* ordered InSb0.75P0.25 (P-43m): PET-OMat-S+D3(BJ) (machine-learned potential) ν_H 0.311, empirically predicted hardness H_V 3.032 GPa, polycrystalline P-wave velocity 3.666 km/s, polycrystalline transverse sound velocity 1.919 km/s, Θ_D (elastic) 200.1 K
* Ni (nickel) (Fm-3m), substitutional Pd (Pd_Ni), 1 out of 27: RPBE DOS within ~0.4 eV of E_F 1.508 states/eV per atom, spin polarization near the Fermi level -70.46 %, cell spin magnetic moment 17.41 μB, maximum local spin moment 0.678 μB
* Ge7Si5 (P3m1), Si-site Sb (Sb_Si) (site 4 of 5), 1 out of 15: PET-OMat-S (machine-learned potential) substitution energy E_sub 0.66 eV
* rock salt titanium mononitride (Fm-3m), neutral interstitial O (O_i), 32-atom simulation cell, N-rich chemical potentials: PBEsol ΔE_f 2.40 eV